bilayer of α-In2Se3-type In2Te3 (fourfold side up) on α-In2Se3-type In2Te3 (fourfold side down) with its upper layer shifted 5/12 of the cell's long diagonal from AbBcA AbCcA stacking, sites lettered from the bottom, anions in capitals, AbBcA BcAaB is at 1/3 / r²SCAN+rVV10 (remark: not checked against measurements; a layer's own planes slip at some shifts, so it may keep its form only by symmetry) / energy relative to AbBcA BcAaB stacking: 13.18 meV per unit cell / interlayer spacing between the facing atomic planes: 3.223 Å